Relaxed structures from a DFT study of the reaction SiH2Cl2(g) + H* → SiH2Cl* + HCl(g) (exchange with a surface group; the two bonds swap partners) at a surface Si atom on H-covered 3C-SiC(001)-2×1

They can include metastable forms and reference structures, such as a clean host or a free molecule. Learned potentials proposed many of the starting structures, and made any amorphous part.

A slab (C48H32Si64), relaxed in r2SCAN+rVV10 with the first 48 atoms held:
144
Lattice="12.311 0 0 0 12.311 0 0 0 27.5" pbc="T T F"
H 1.539 1.739 6
H 4.617 1.739 6
H 7.694 1.739 6
H 10.772 1.739 6
H 1.539 4.416 6
H 4.617 4.416 6
H 7.694 4.416 6
H 10.772 4.416 6
H 1.539 7.895 6
H 4.617 7.895 6
H 7.694 7.895 6
H 10.772 7.895 6
H 1.539 10.572 6
H 4.617 10.572 6
H 7.694 10.572 6
H 10.772 10.572 6
Si 1.539 1.21 7.393
Si 4.617 1.21 7.393
Si 7.694 1.21 7.393
Si 10.772 1.21 7.393
Si 1.539 4.946 7.393
Si 4.617 4.946 7.393
Si 7.694 4.946 7.393
Si 10.772 4.946 7.393
Si 1.539 7.365 7.393
Si 4.617 7.365 7.393
Si 7.694 7.365 7.393
Si 10.772 7.365 7.393
Si 1.539 11.101 7.393
Si 4.617 11.101 7.393
Si 7.694 11.101 7.393
Si 10.772 11.101 7.393
C 0 1.539 8.399
C 3.078 1.539 8.399
C 6.156 1.539 8.399
C 9.233 1.539 8.399
C 0 4.617 8.399
C 3.078 4.617 8.399
C 6.156 4.617 8.399
C 9.233 4.617 8.399
C 0 7.694 8.399
C 3.078 7.694 8.399
C 6.156 7.694 8.399
C 9.233 7.694 8.399
C 0 10.772 8.399
C 3.078 10.772 8.399
C 6.156 10.772 8.399
C 9.233 10.772 8.399
Si 3.09 0 9.526
Si 6.143 0 9.526
Si 9.245 0 9.527
Si 12.299 0 9.527
Si 3.089 3.078 9.457
Si 6.144 3.078 9.457
Si 9.245 3.078 9.457
Si 12.299 3.078 9.456
Si 3.09 6.155 9.526
Si 6.143 6.156 9.527
Si 9.245 6.156 9.527
Si 12.299 6.155 9.527
Si 3.089 9.233 9.457
Si 6.144 9.233 9.456
Si 9.245 9.233 9.456
Si 12.299 9.233 9.457
C 1.539 3.078 10.534
C 7.694 3.078 10.534
C 1.539 9.233 10.534
C 7.694 9.233 10.534
C 1.539 0 10.575
C 4.617 0 10.628
C 7.694 0 10.575
C 10.772 0 10.628
C 4.616 3.078 10.587
C 10.772 3.078 10.587
C 1.539 6.155 10.575
C 4.617 6.156 10.628
C 7.694 6.156 10.575
C 10.772 6.155 10.628
C 4.617 9.233 10.587
C 10.772 9.233 10.587
Si 1.539 1.552 11.623
Si 7.694 1.552 11.623
Si 1.539 4.604 11.623
Si 7.694 4.604 11.623
Si 1.539 7.707 11.623
Si 7.694 7.708 11.623
Si 1.539 10.759 11.623
Si 7.694 10.759 11.623
Si 4.616 1.551 11.717
Si 10.772 1.551 11.718
Si 4.617 4.604 11.717
Si 10.772 4.604 11.717
Si 4.617 7.707 11.717
Si 10.772 7.707 11.718
Si 4.617 10.76 11.717
Si 10.772 10.76 11.718
C 0.02 1.545 12.759
C 3.058 1.545 12.759
C 6.175 1.545 12.76
C 9.213 1.545 12.759
C 0.02 4.61 12.76
C 3.058 4.61 12.759
C 6.175 4.61 12.76
C 9.213 4.61 12.759
C 0.02 7.701 12.759
C 3.058 7.701 12.759
C 6.175 7.701 12.759
C 9.213 7.701 12.759
C 0.02 10.766 12.759
C 3.058 10.766 12.759
C 6.176 10.766 12.759
C 9.213 10.766 12.759
Si 0.348 0 13.789
Si 2.73 0 13.789
Si 6.504 0 13.789
Si 8.885 0 13.789
Si 0.348 3.078 13.805
Si 2.729 3.078 13.805
Si 6.504 3.078 13.805
Si 8.885 3.078 13.805
Si 0.348 6.156 13.789
Si 2.73 6.156 13.789
Si 6.504 6.156 13.789
Si 8.885 6.156 13.789
Si 0.348 9.233 13.805
Si 2.729 9.233 13.805
Si 6.504 9.233 13.805
Si 8.885 9.233 13.805
H 3.439 0 15.094
H 5.794 0 15.094
H 9.595 0 15.094
H 11.95 0 15.094
H 3.445 3.078 15.106
H 5.787 3.078 15.105
H 9.602 3.078 15.105
H 11.944 3.077 15.106
H 3.44 6.156 15.094
H 5.795 6.156 15.094
H 9.594 6.155 15.094
H 11.95 6.156 15.094
H 3.445 9.233 15.106
H 5.787 9.233 15.105
H 9.602 9.233 15.105
H 11.943 9.233 15.106

A slab (C48Cl2H34Si65), relaxed in r2SCAN+rVV10 with the first 48 atoms held:
149
Lattice="12.311 0 0 0 12.311 0 0 0 27.5" pbc="T T F"
H 1.539 1.739 6
H 4.617 1.739 6
H 7.694 1.739 6
H 10.772 1.739 6
H 1.539 4.416 6
H 4.617 4.416 6
H 7.694 4.416 6
H 10.772 4.416 6
H 1.539 7.895 6
H 4.617 7.895 6
H 7.694 7.895 6
H 10.772 7.895 6
H 1.539 10.572 6
H 4.617 10.572 6
H 7.694 10.572 6
H 10.772 10.572 6
Si 1.539 1.21 7.393
Si 4.617 1.21 7.393
Si 7.694 1.21 7.393
Si 10.772 1.21 7.393
Si 1.539 4.946 7.393
Si 4.617 4.946 7.393
Si 7.694 4.946 7.393
Si 10.772 4.946 7.393
Si 1.539 7.365 7.393
Si 4.617 7.365 7.393
Si 7.694 7.365 7.393
Si 10.772 7.365 7.393
Si 1.539 11.101 7.393
Si 4.617 11.101 7.393
Si 7.694 11.101 7.393
Si 10.772 11.101 7.393
C 0 1.539 8.399
C 3.078 1.539 8.399
C 6.156 1.539 8.399
C 9.233 1.539 8.399
C 0 4.617 8.399
C 3.078 4.617 8.399
C 6.156 4.617 8.399
C 9.233 4.617 8.399
C 0 7.694 8.399
C 3.078 7.694 8.399
C 6.156 7.694 8.399
C 9.233 7.694 8.399
C 0 10.772 8.399
C 3.078 10.772 8.399
C 6.156 10.772 8.399
C 9.233 10.772 8.399
Si 3.09 0 9.527
Si 6.143 0 9.527
Si 9.246 0 9.527
Si 12.299 0 9.527
Si 3.089 3.078 9.456
Si 6.144 3.078 9.457
Si 9.245 3.078 9.456
Si 12.299 3.078 9.457
Si 3.09 6.155 9.527
Si 6.143 6.155 9.526
Si 9.246 6.156 9.526
Si 12.299 6.155 9.527
Si 3.089 9.233 9.456
Si 6.144 9.233 9.456
Si 9.245 9.234 9.456
Si 12.299 9.233 9.457
C 1.539 3.078 10.534
C 7.695 3.077 10.533
C 1.539 9.233 10.534
C 7.694 9.234 10.533
C 1.539 0 10.576
C 4.616 0 10.628
C 7.694 0 10.575
C 10.772 0 10.628
C 4.617 3.077 10.586
C 10.772 3.078 10.587
C 1.539 6.155 10.576
C 4.616 6.155 10.628
C 7.695 6.155 10.575
C 10.772 6.155 10.628
C 4.616 9.234 10.586
C 10.772 9.234 10.587
Si 1.539 1.552 11.624
Si 7.694 1.552 11.623
Si 1.539 4.604 11.624
Si 7.695 4.603 11.622
Si 1.539 7.707 11.624
Si 7.695 7.708 11.621
Si 1.539 10.759 11.624
Si 7.694 10.76 11.622
Si 4.617 1.551 11.718
Si 10.772 1.552 11.718
Si 4.616 4.604 11.717
Si 10.772 4.604 11.719
Si 4.616 7.707 11.717
Si 10.772 7.707 11.718
Si 4.616 10.76 11.717
Si 10.772 10.76 11.717
C 0.02 1.545 12.76
C 3.058 1.545 12.76
C 6.176 1.546 12.759
C 9.213 1.546 12.76
C 0.02 4.61 12.761
C 3.058 4.61 12.76
C 6.176 4.609 12.757
C 9.212 4.61 12.76
C 0.02 7.701 12.76
C 3.058 7.701 12.76
C 6.176 7.702 12.756
C 9.212 7.701 12.759
C 0.02 10.765 12.76
C 3.058 10.765 12.76
C 6.175 10.766 12.759
C 9.213 10.766 12.759
Si 0.349 0 13.789
Si 2.73 0 13.789
Si 6.503 0 13.788
Si 8.885 0 13.789
Si 0.348 3.078 13.806
Si 2.73 3.078 13.806
Si 6.503 3.077 13.807
Si 8.884 3.078 13.808
Si 0.349 6.155 13.79
Si 2.731 6.156 13.791
Si 6.501 6.156 13.782
Si 8.884 6.155 13.789
Si 0.349 9.233 13.805
Si 2.731 9.233 13.806
Si 6.502 9.234 13.803
Si 8.884 9.234 13.803
H 3.44 0.001 15.094
H 5.794 0 15.093
H 11.95 0 15.094
H 3.444 3.077 15.108
H 5.78 3.075 15.103
H 9.603 3.077 15.107
H 11.943 3.077 15.107
H 3.44 6.157 15.096
H 5.768 6.159 15.073
H 9.601 6.159 15.089
H 11.95 6.156 15.095
H 3.448 9.231 15.108
H 5.783 9.233 15.103
H 9.602 9.234 15.104
H 11.943 9.233 15.106
H 9.594 12.309 15.094
H 7.694 7.623 16.418
Cl 7.555 4.924 17.398
Si 7.233 6.928 17.634
Cl 5.244 7.304 17.884
H 7.951 7.372 18.841

A slab (C48Cl2H34Si65), relaxed in r2SCAN+rVV10 with the first 48 atoms held:
149
Lattice="12.311 0 0 0 12.311 0 0 0 27.5" pbc="T T F"
H 1.539 1.739 6
H 4.617 1.739 6
H 7.694 1.739 6
H 10.772 1.739 6
H 1.539 4.416 6
H 4.617 4.416 6
H 7.694 4.416 6
H 10.772 4.416 6
H 1.539 7.895 6
H 4.617 7.895 6
H 7.694 7.895 6
H 10.772 7.895 6
H 1.539 10.572 6
H 4.617 10.572 6
H 7.694 10.572 6
H 10.772 10.572 6
Si 1.539 1.21 7.393
Si 4.617 1.21 7.393
Si 7.694 1.21 7.393
Si 10.772 1.21 7.393
Si 1.539 4.946 7.393
Si 4.617 4.946 7.393
Si 7.694 4.946 7.393
Si 10.772 4.946 7.393
Si 1.539 7.365 7.393
Si 4.617 7.365 7.393
Si 7.694 7.365 7.393
Si 10.772 7.365 7.393
Si 1.539 11.101 7.393
Si 4.617 11.101 7.393
Si 7.694 11.101 7.393
Si 10.772 11.101 7.393
C 0 1.539 8.399
C 3.078 1.539 8.399
C 6.156 1.539 8.399
C 9.233 1.539 8.399
C 0 4.617 8.399
C 3.078 4.617 8.399
C 6.156 4.617 8.399
C 9.233 4.617 8.399
C 0 7.694 8.399
C 3.078 7.694 8.399
C 6.156 7.694 8.399
C 9.233 7.694 8.399
C 0 10.772 8.399
C 3.078 10.772 8.399
C 6.156 10.772 8.399
C 9.233 10.772 8.399
Si 3.09 0 9.527
Si 6.143 0 9.527
Si 9.246 0 9.527
Si 12.299 0 9.527
Si 3.089 3.078 9.456
Si 6.144 3.078 9.456
Si 9.245 3.078 9.456
Si 12.3 3.078 9.456
Si 3.09 6.156 9.527
Si 6.143 6.156 9.526
Si 9.246 6.156 9.526
Si 12.299 6.156 9.527
Si 3.089 9.233 9.457
Si 6.144 9.233 9.457
Si 9.245 9.233 9.457
Si 12.299 9.233 9.457
C 1.539 3.078 10.534
C 7.695 3.077 10.533
C 1.539 9.233 10.534
C 7.694 9.233 10.534
C 1.539 0 10.576
C 4.616 0 10.628
C 7.694 0 10.575
C 10.772 0 10.628
C 4.616 3.078 10.586
C 10.772 3.078 10.586
C 1.539 6.156 10.576
C 4.617 6.156 10.628
C 7.695 6.156 10.575
C 10.772 6.156 10.628
C 4.617 9.233 10.587
C 10.772 9.233 10.587
Si 1.539 1.552 11.624
Si 7.694 1.551 11.623
Si 1.539 4.604 11.623
Si 7.695 4.603 11.621
Si 1.539 7.708 11.624
Si 7.695 7.708 11.623
Si 1.539 10.759 11.624
Si 7.694 10.759 11.623
Si 4.616 1.551 11.717
Si 10.772 1.551 11.717
Si 4.616 4.604 11.716
Si 10.772 4.604 11.717
Si 4.617 7.707 11.718
Si 10.772 7.707 11.718
Si 4.617 10.76 11.718
Si 10.772 10.76 11.718
C 0.02 1.546 12.76
C 3.058 1.546 12.76
C 6.175 1.545 12.759
C 9.213 1.545 12.759
C 0.02 4.61 12.76
C 3.058 4.61 12.76
C 6.176 4.609 12.758
C 9.213 4.61 12.758
C 0.02 7.701 12.76
C 3.058 7.701 12.76
C 6.176 7.702 12.76
C 9.213 7.701 12.761
C 0.02 10.766 12.76
C 3.058 10.766 12.76
C 6.176 10.766 12.759
C 9.213 10.765 12.759
Si 0.348 0 13.79
Si 2.729 0 13.79
Si 6.504 -0.001 13.789
Si 8.885 0 13.789
Si 0.348 3.078 13.806
Si 2.729 3.078 13.805
Si 6.505 3.077 13.803
Si 8.886 3.077 13.804
Si 0.348 6.156 13.79
Si 2.73 6.156 13.789
Si 6.505 6.155 13.782
Si 8.887 6.155 13.79
Si 0.347 9.233 13.806
Si 2.728 9.234 13.805
Si 6.503 9.235 13.808
Si 8.884 9.234 13.809
H 3.439 0 15.094
H 5.794 0 15.094
H 9.594 0.001 15.094
H 11.949 0 15.094
H 3.447 3.08 15.106
H 5.788 3.08 15.105
H 9.602 3.077 15.105
H 11.942 3.079 15.106
H 5.775 6.148 15.077
H 9.605 6.148 15.089
H 3.439 6.155 15.095
H 11.952 6.155 15.096
H 3.442 9.236 15.107
H 5.778 9.239 15.103
H 9.604 9.239 15.107
H 11.942 9.233 15.107
H 7.723 4.746 16.48
Cl 7.671 7.499 17.316
Si 7.167 5.537 17.593
H 5.701 5.433 17.692
Cl 7.989 4.856 19.331

A slab (C48Cl2H34Si65), relaxed in r2SCAN+rVV10 with the first 48 atoms held:
149
Lattice="12.311 0 0 0 12.311 0 0 0 27.5" pbc="T T F"
H 1.539 1.739 6
H 4.617 1.739 6
H 7.694 1.739 6
H 10.772 1.739 6
H 1.539 4.416 6
H 4.617 4.416 6
H 7.694 4.416 6
H 10.772 4.416 6
H 1.539 7.895 6
H 4.617 7.895 6
H 7.694 7.895 6
H 10.772 7.895 6
H 1.539 10.572 6
H 4.617 10.572 6
H 7.694 10.572 6
H 10.772 10.572 6
Si 1.539 1.21 7.393
Si 4.617 1.21 7.393
Si 7.694 1.21 7.393
Si 10.772 1.21 7.393
Si 1.539 4.946 7.393
Si 4.617 4.946 7.393
Si 7.694 4.946 7.393
Si 10.772 4.946 7.393
Si 1.539 7.365 7.393
Si 4.617 7.365 7.393
Si 7.694 7.365 7.393
Si 10.772 7.365 7.393
Si 1.539 11.101 7.393
Si 4.617 11.101 7.393
Si 7.694 11.101 7.393
Si 10.772 11.101 7.393
C 0 1.539 8.399
C 3.078 1.539 8.399
C 6.156 1.539 8.399
C 9.233 1.539 8.399
C 0 4.617 8.399
C 3.078 4.617 8.399
C 6.156 4.617 8.399
C 9.233 4.617 8.399
C 0 7.694 8.399
C 3.078 7.694 8.399
C 6.156 7.694 8.399
C 9.233 7.694 8.399
C 0 10.772 8.399
C 3.078 10.772 8.399
C 6.156 10.772 8.399
C 9.233 10.772 8.399
Si 3.09 0 9.527
Si 6.143 0 9.526
Si 9.245 0 9.527
Si 12.299 0 9.526
Si 3.089 3.078 9.457
Si 6.144 3.078 9.456
Si 9.245 3.078 9.456
Si 12.3 3.078 9.456
Si 3.09 6.155 9.527
Si 6.143 6.155 9.526
Si 9.246 6.155 9.526
Si 12.299 6.155 9.526
Si 3.089 9.233 9.457
Si 6.144 9.233 9.456
Si 9.245 9.233 9.456
Si 12.3 9.233 9.456
C 1.539 3.078 10.534
C 7.694 3.077 10.533
C 1.539 9.233 10.534
C 7.694 9.234 10.533
C 1.539 0 10.576
C 4.617 0 10.628
C 7.694 0 10.575
C 10.773 0 10.628
C 4.617 3.078 10.587
C 10.772 3.078 10.586
C 1.539 6.156 10.576
C 4.617 6.155 10.629
C 7.694 6.155 10.575
C 10.772 6.155 10.628
C 4.617 9.233 10.587
C 10.773 9.234 10.586
Si 1.539 1.552 11.624
Si 7.694 1.552 11.623
Si 1.539 4.604 11.624
Si 7.694 4.603 11.623
Si 1.539 7.707 11.624
Si 7.695 7.708 11.621
Si 1.538 10.759 11.623
Si 7.694 10.759 11.623
Si 4.617 1.552 11.718
Si 10.772 1.551 11.717
Si 4.617 4.604 11.719
Si 10.773 4.604 11.717
Si 4.617 7.707 11.718
Si 10.773 7.707 11.716
Si 4.616 10.76 11.717
Si 10.773 10.76 11.717
C 0.02 1.546 12.76
C 3.058 1.546 12.76
C 6.176 1.546 12.76
C 9.213 1.545 12.758
C 0.02 4.61 12.76
C 3.058 4.61 12.76
C 6.177 4.61 12.761
C 9.213 4.608 12.757
C 0.02 7.701 12.76
C 3.058 7.701 12.76
C 6.177 7.701 12.759
C 9.213 7.702 12.755
C 0.02 10.765 12.76
C 3.057 10.766 12.76
C 6.175 10.767 12.76
C 9.213 10.767 12.758
Si 0.347 0 13.789
Si 2.729 0 13.789
Si 6.504 0.001 13.789
Si 8.885 0.001 13.788
Si 0.348 3.078 13.806
Si 2.729 3.078 13.806
Si 6.506 3.077 13.809
Si 8.887 3.077 13.807
Si 0.347 6.156 13.791
Si 2.729 6.156 13.79
Si 6.506 6.156 13.79
Si 8.889 6.156 13.782
Si 0.347 9.232 13.807
Si 2.728 9.233 13.805
Si 6.505 9.234 13.803
Si 8.887 9.234 13.802
H 3.441 0.002 15.093
H 5.798 0 15.096
H 9.59 0 15.095
H 11.947 0 15.093
H 3.447 3.079 15.106
H 5.788 3.075 15.109
H 9.61 3.072 15.103
H 11.943 3.078 15.107
H 3.437 6.156 15.096
H 5.786 6.162 15.089
H 9.627 6.16 15.071
H 11.952 6.156 15.098
H 3.443 9.234 15.107
H 5.794 9.231 15.11
H 9.607 9.234 15.102
H 11.94 9.23 15.108
H 7.728 7.593 16.475
Cl 7.853 4.854 17.343
Si 8.216 6.842 17.646
Cl 10.218 7.177 17.853
H 7.542 7.248 18.89

A slab (C48ClH33Si65), relaxed in r2SCAN+rVV10 with the first 48 atoms held:
147
Lattice="12.311 0 0 0 12.311 0 0 0 27.5" pbc="T T F"
H 1.539 1.739 6
H 4.617 1.739 6
H 7.694 1.739 6
H 10.772 1.739 6
H 1.539 4.416 6
H 4.617 4.416 6
H 7.694 4.416 6
H 10.772 4.416 6
H 1.539 7.895 6
H 4.617 7.895 6
H 7.694 7.895 6
H 10.772 7.895 6
H 1.539 10.572 6
H 4.617 10.572 6
H 7.694 10.572 6
H 10.772 10.572 6
Si 1.539 1.21 7.393
Si 4.617 1.21 7.393
Si 7.694 1.21 7.393
Si 10.772 1.21 7.393
Si 1.539 4.946 7.393
Si 4.617 4.946 7.393
Si 7.694 4.946 7.393
Si 10.772 4.946 7.393
Si 1.539 7.365 7.393
Si 4.617 7.365 7.393
Si 7.694 7.365 7.393
Si 10.772 7.365 7.393
Si 1.539 11.101 7.393
Si 4.617 11.101 7.393
Si 7.694 11.101 7.393
Si 10.772 11.101 7.393
C 0 1.539 8.399
C 3.078 1.539 8.399
C 6.156 1.539 8.399
C 9.233 1.539 8.399
C 0 4.617 8.399
C 3.078 4.617 8.399
C 6.156 4.617 8.399
C 9.233 4.617 8.399
C 0 7.694 8.399
C 3.078 7.694 8.399
C 6.156 7.694 8.399
C 9.233 7.694 8.399
C 0 10.772 8.399
C 3.078 10.772 8.399
C 6.156 10.772 8.399
C 9.233 10.772 8.399
Si 3.09 0 9.526
Si 6.144 0 9.526
Si 9.247 0 9.526
Si 12.299 0 9.526
Si 3.09 3.078 9.456
Si 6.144 3.078 9.456
Si 9.244 3.078 9.457
Si 12.298 3.077 9.455
Si 3.09 6.156 9.527
Si 6.143 6.156 9.527
Si 9.244 6.155 9.528
Si 12.298 6.156 9.526
Si 3.09 9.233 9.457
Si 6.145 9.233 9.457
Si 9.245 9.233 9.457
Si 12.299 9.233 9.456
C 1.538 3.076 10.532
C 7.692 3.08 10.536
C 1.539 9.233 10.534
C 7.694 9.232 10.535
C 1.539 -0.001 10.575
C 4.617 0 10.626
C 7.696 0.001 10.573
C 10.773 0 10.627
C 4.618 3.078 10.587
C 10.772 3.077 10.585
C 1.538 6.155 10.575
C 4.618 6.156 10.63
C 7.692 6.156 10.579
C 10.772 6.155 10.628
C 4.618 9.233 10.587
C 10.773 9.234 10.586
Si 1.539 1.551 11.623
Si 7.696 1.552 11.621
Si 1.535 4.601 11.619
Si 7.69 4.607 11.63
Si 1.537 7.708 11.622
Si 7.693 7.707 11.628
Si 1.54 10.759 11.623
Si 7.697 10.761 11.621
Si 4.618 1.551 11.716
Si 10.773 1.551 11.717
Si 4.617 4.603 11.718
Si 10.77 4.603 11.716
Si 4.619 7.708 11.72
Si 10.771 7.708 11.716
Si 4.618 10.761 11.716
Si 10.773 10.76 11.717
C 3.054 4.605 12.75
C 0.021 1.545 12.759
C 3.059 1.545 12.759
C 6.178 1.544 12.755
C 9.214 1.546 12.758
C 0.018 4.609 12.759
C 6.168 4.611 12.776
C 9.211 4.608 12.756
C 0.02 7.701 12.76
C 3.058 7.701 12.758
C 6.175 7.705 12.77
C 9.213 7.703 12.757
C 0.021 10.765 12.759
C 3.059 10.765 12.759
C 6.178 10.77 12.754
C 9.215 10.767 12.758
Si 0.349 -0.001 13.79
Si 2.731 -0.001 13.789
Si 6.506 0.001 13.787
Si 8.887 0.001 13.789
Si 0.348 3.077 13.806
Si 2.73 3.077 13.803
Si 6.506 3.069 13.806
Si 8.887 3.078 13.805
Si 2.725 6.149 13.767
Si 0.344 6.154 13.788
Si 6.5 6.161 13.822
Si 8.894 6.155 13.785
Si 0.348 9.233 13.806
Si 2.73 9.233 13.805
Si 6.509 9.246 13.803
Si 8.889 9.235 13.806
H 3.44 0 15.094
H 5.793 0 15.09
H 9.597 0.001 15.093
H 11.951 0 15.094
H 5.794 3.042 15.107
H 3.454 3.088 15.1
H 9.604 3.078 15.105
H 11.944 3.077 15.107
H 3.434 6.123 15.075
H 9.626 6.15 15.073
H 11.963 6.154 15.101
H 3.451 9.235 15.104
H 9.605 9.235 15.106
H 11.945 9.233 15.108
H 5.795 9.267 15.104
Si 5.694 6.25 16.053
H 4.803 7.393 16.349
H 5.055 4.993 16.504
Cl 7.373 6.537 17.241
